| compound | symmetry | functional | result |
|---|---|---|---|
| CeCoF6 | R-3m | HSE06 | maximum magnitude of the atomic-sphere moment μ(Co) 2.65 Bohr magnetons |
| Y6IO12 | R-3 | HSE06 | maximum magnitude of the atomic-sphere moment μ(O) 0.12 Bohr magnetons; maximum magnitude of the atomic-sphere moment μ(I) 0.10 Bohr magnetons |
| Zr6BCl14 | Cmce | HSE06 | maximum magnitude of the atomic-sphere moment μ(Zr) 0.10 Bohr magnetons |
| Cu3GeO4 | Pmn2_1 | HSE06 | maximum magnitude of the atomic-sphere moment μ(Cu) 0.59 Bohr magnetons |
| Ba2Cu2RhO6 | R-3m | HSE06 | maximum magnitude of the atomic-sphere moment μ(Rh) 0.69 Bohr magnetons; maximum magnitude of the atomic-sphere moment μ(Cu) 0.64 Bohr magnetons; maximum magnitude of the atomic-sphere moment μ(O) 0.16 Bohr magnetons |
| NiMn2O6 | P-31m | HSE06 | maximum magnitude of the atomic-sphere moment μ(Mn) 2.69 Bohr magnetons; maximum magnitude of the atomic-sphere moment μ(Ni) 1.82 Bohr magnetons; maximum magnitude of the atomic-sphere moment μ(O) 0.44 Bohr magnetons |
| Mg2ScI6 | P-1 | HSE06 | maximum magnitude of the atomic-sphere moment μ(Sc) 0.72 Bohr magnetons |
| CaAlTeO6 | P-31c | HSE06 | maximum magnitude of the atomic-sphere moment μ(O) 0.38 Bohr magnetons |
| Cu7O4(TeO4)2(SO4)2 | P-1 | HSE06 | maximum magnitude of the atomic-sphere moment μ(Cu) 0.74 Bohr magnetons; maximum magnitude of the atomic-sphere moment μ(O) 0.32 Bohr magnetons |
| RbPt4O8 | R-3m | HSE06 | maximum magnitude of the atomic-sphere moment μ(Pt) 0.44 Bohr magnetons |
| La5S8 | I-4 | HSE06 | maximum magnitude of the atomic-sphere moment μ(S) 0.36 Bohr magnetons |
| CaInF6 | Fm-3m | HSE06 | maximum magnitude of the atomic-sphere moment μ(F) 0.17 Bohr magnetons |
| Rb3Cr2SnBr9 | P-3m1 | HSE06 | maximum magnitude of the atomic-sphere moment μ(Cr) 3.74 Bohr magnetons |
| Rb3Ce3YS8 | R-3m | HSE06 | maximum magnitude of the atomic-sphere moment μ(Ce) 0.99 Bohr magnetons |
| Ba4GdMn3O12 | R-3m | HSE06 | maximum magnitude of the atomic-sphere moment μ(Gd) 6.88 Bohr magnetons; maximum magnitude of the atomic-sphere moment μ(Mn) 2.70 Bohr magnetons; maximum magnitude of the atomic-sphere moment μ(O) 0.13 Bohr magnetons |
| CaMnRuO6 | P312 | HSE06 | maximum magnitude of the atomic-sphere moment μ(Mn) 2.71 Bohr magnetons; maximum magnitude of the atomic-sphere moment μ(Ru) 1.17 Bohr magnetons; maximum magnitude of the atomic-sphere moment μ(O) 0.16 Bohr magnetons |
| RbLi4Cu3Cl12 | Im-3 | HSE06 | maximum magnitude of the atomic-sphere moment μ(Cu) 0.64 Bohr magnetons |
| Na3Co2PdO6 | C2 | HSE06 | maximum magnitude of the atomic-sphere moment μ(Co) 2.62 Bohr magnetons |
| Ba3MgPt2O9 | P63/mmc | HSE06 | maximum magnitude of the atomic-sphere moment μ(Pt) 0.35 Bohr magnetons; maximum magnitude of the atomic-sphere moment μ(O) 0.24 Bohr magnetons |
| SrMn2O6 | P-31m | HSE06 | maximum magnitude of the atomic-sphere moment μ(Mn) 2.54 Bohr magnetons; maximum magnitude of the atomic-sphere moment μ(O) 0.60 Bohr magnetons |
| Rb3Cu2VCl9 | P-3m1 | HSE06 | maximum magnitude of the atomic-sphere moment μ(V) 1.86 Bohr magnetons; maximum magnitude of the atomic-sphere moment μ(Cu) 0.35 Bohr magnetons; maximum magnitude of the atomic-sphere moment μ(Cl) 0.13 Bohr magnetons |
| Ce2O2IBr | P4mm | HSE06 | maximum magnitude of the atomic-sphere moment μ(Ce) 0.94 Bohr magnetons |
| KBa2CeF8 | I-4m2 | HSE06 | maximum magnitude of the atomic-sphere moment μ(Ce) 0.95 Bohr magnetons |
| Ba3Rh2IrO9 | R-3m | HSE06 | maximum magnitude of the atomic-sphere moment μ(Rh) 0.44 Bohr magnetons; maximum magnitude of the atomic-sphere moment μ(O) 0.16 Bohr magnetons |